HSE06, with r²SCAN's spin-orbit correction gives double perovskite tricalcium tungstate (wavelength: 193, thickness: 2000, diameter: 50, bias: 3, gap: HSE06, bands: semilocal) a calculated photodiode E$_g$ of 4.69 eV.